DFT results

Task: estimate the PBE result for bcc Fe [Im-3m].
Answer: density 8.186 g/cm³, mean distance to the nearest neighbour 2.451 Å, lattice constant a 2.830 Å and mean distance from the Fe site to its 8 nearest neighbours 2.451 Å
In experiments on Fe (Im-3m), the density is 7.874 g/cm³ (at STP) and a = 2.867 Å (α, bcc).

Q: What does PET-OMat-S (machine-learned potential) give for ordered In1.5Ga0.5O3 [R32]?
A: The volume is 12 Å³/atom.

Q: What does PBE give for Ca6SiGeO2 [Imm2]?
A: The lattice constant a is 6.687 Å, the lattice constant b is 9.460 Å, the lattice constant c is 6.717 Å, the density is 2.917 g/cm³ and the mean distance to the nearest neighbour is 2.519 Å.

Q: What does r2SCAN give for LaTiNO2 [Pmma] (at 15 GPa)?
A: The volume is 12 Å³/atom.

Q: What does PBE give for Hg2MgSeTe2 [P3m1] ([0001], [11-20] shear strain component = +0.75%)?
A: The computed band gap is 0.0 eV.

Task: estimate the revPBE+D3(BJ) result for ordered In0.5Al0.5P [P-4m2] (uniaxially strained by -1% along [001]).
Answer: energy relative to the unstrained cell 0.460 meV/atom and uniaxial stress, positive in tension -0.625 GPa

Q: What does revPBE give for B1 ZrC?
A: The density of states within about 0.2 eV of the Fermi level is 0.153 states/eV per atom, the mean Fermi velocity is 5.592 10⁵ m/s, the shear modulus (Hill average) is 158.0 GPa, the Young's modulus (Hill average) is 381.1 GPa, the elastic constant C11 is 444.3 GPa and the elastic constant C12 is 101.9 GPa.
In the lab, it shows a shear modulus of 168 GPa (average shear modulus), a Young's modulus of 407 GPa (cubic, 293 K, polycrystal average from single-crystal data), a C11 of 472 GPa (single crystal, 298 K, carbon-deficient, ZrC0.89 to ZrC0.94) and a C12 of 98.7 GPa (cubic, single crystal, 298 K).

Q: What does PBE+U give for TiGeO4 [Cmmm] (+1% biaxial strain in the (100) plane)?
A: The volume is 11 Å³/atom.